First-principles data

Q: What does HSE06 + spin-orbit coupling give for n-type carriers in B4 O12 Sc3 Y1 (space group P-1)?
A: The Seebeck coefficient (1e+18 cm⁻³ doping, 600 K) is -703 μV/K, the Seebeck coefficient (1e+19 cm⁻³ doping, 600 K) is -505 μV/K, the Seebeck coefficient (1e+20 cm⁻³ doping, 600 K) is -312 μV/K and the Seebeck coefficient (1e+21 cm⁻³ doping, 600 K) is -143 μV/K.

Q: What does r2SCAN+U and HSE06 give for inverse weberite ZnFeF5·2H2O?
A: The static dielectric constant is 7.9.